Calculations on a C atom (in C3H7AlO; bonded to 3 H and C; one of 2 alike) of the adsorbed product of the step O-AlMe(OiPr)* + H → O-Al(OiPr)* + CH4 (earlier: AlMe2(OiPr) monomer binds at O-H and loses Me as CH4) on α-cristobalite SiO₂(101) surface with 4.9 single silanol groups per nm² (0.61 nm⁻² coverage) with PBEsol ΔSCF on r2SCAN+rVV10 geometries (remark: not checked against measurements; the product may have lower forms) yield a C 1s BE shift from gas-phase Al(CH3)2(OiPr) (reference atom: C bonded to 3 H and C) of -0.39 eV.